Calculated properties

crystal  symmetry  system  method  remark  result
NbSiC2  P63mc  at 10 GPa  PBEsol  without LO-TO splitting  highest optical phonon frequency at Γ 755 1/cm
CuV₂O₆  C2/m  -  BLYP  -  net magnetization 0.11 Bohr magnetons per atom